DFT results

A neutral Ge-on-Co antisite defect (Ge_Co) in tetragonal Co1 Ge2 Nb1 [P4/nmm, #129] (32-atom cell) was studied in r²SCAN, where its average outward relaxation of the first-neighbor shell around the defect equals 0.027 angstrom and its largest host-atom relaxation distance equals 0.221 angstrom.
A neutral O vacancy (V_O) (site 4 of 8) in monoclinic Mg3 O8 Zn5 [Pm, #6] (32-atom cell) was studied in r²SCAN, where its average outward relaxation of the first-neighbor shell around the defect equals -0.172 angstrom and its largest host-atom relaxation distance equals 0.254 angstrom.